IrPtNi4Al6 (space group I4mm) by HSE06 => heat of formation -0.8 eV/atom
Ga4Al4P5As3 (space group Pmm2) by SevenNet-0 (machine-learned potential) => heat of formation -0.5 eV/atom
CaCu2SiSe3Te (space group Amm2), ordered Cm structure with 41% unlike-atom pairs by PBEsol => heat of formation -0.6 eV/atom
Sn2Zn3Se2Te3 (space group Imm2) by PBEsol => heat of formation -0.2 eV/atom
Hf2ZrSnO8 (space group I-42m) by r2SCAN => heat of formation -3.3 eV/atom
Ta3NbW2C3 (space group P3m1), ordered P3m1 structure with 12% unlike-atom pairs by r2SCAN+SOC => heat of formation -0.5 eV/atom
Ni2Mo2Si3Ge (space group P4mm) by r2SCAN => heat of formation -0.1 eV/atom
Sc3Mn2Ag (space group P4/mmm) by rev-vdW-DF2 (remark: doubtful: it includes the strain energy of another functional's geometry) => heat of formation -0.1 eV/atom
Ba3Mn2FeO9 (space group P3m1) by PBEsol => heat of formation -2.1 eV/atom
C12H32N2O9 (space group C2) by TM (remark: doubtful: it includes the strain energy of another functional's geometry) => heat of formation -0.4 eV/atom
Sr3Ru2Se7 (space group I4/mmm) by PBEsol => heat of formation -0.9 eV/atom
TiS2 (space group C2/m) by r2SCAN+rVV10 (remark: doubtful: it includes the strain energy of another functional's geometry) => heat of formation -1.6 eV/atom; vs measured: TiS2 (hexagonal, P-3m1): formation enthalpy -407.1 kJ/mol, or -1.406 eV/atom (298 K)
Ca3SnF2 (space group Cmcm) by SG4 (remark: doubtful: it includes the strain energy of another functional's geometry) => heat of formation -2.2 eV/atom
Sn3GeS4 (space group P2/c) by PBEsol => heat of formation -0.4 eV/atom
InGaAsSb (space group P4/mmm) by LDA => heat of formation 0.0 eV/atom
Au6CdSb (space group Pmm2) by r2SCAN => heat of formation 0.0 eV/atom